Compound, Case, Method, Remark, Transition level above valence band of In0.5Ga0.5As (+2/0) [eV]
O on As's site with added H near the interface of Al2O3 on As-terminated In0.5Ga0.5As(001), "at a depth of 4.4 Å in In0.5Ga0.5As, measured from interface 1 between its upper As-terminated (001) face and Al2O3", r²SCAN, one site in one model; one charge is only metastable; its depth differs with its charge; the same calculation in HSE06 missed its lab check, -0.04